{"formula": "N on O's site in amorphous InGaZnO4", "case": "at an O site originally bonded to Ga at 1.90 Å, Zn at 2.13 Å, In at 2.18 Å, In at 2.25 Å", "xc": "DD-PBE0", "remark": "a learned potential made the glass; not checked against measurements, and a related check on crystals missed; a single hole may be bound too weakly; one site in one model", "correlation energy U including structural relaxation [eV]": 0.00}
{"formula": "SiO2 on Si(001)", "case": "Si dangling bond (backed by three Si, a model of the Pb1 centre) near the interface, 0.7 Å into the Si from interface 2", "xc": "HISS", "remark": "one site in one model; the same calculation in HSE06 failed its lab check", "Hubbard U of the defect level, U_eff, with q = 0 as the middle charge state [eV]": 1.34}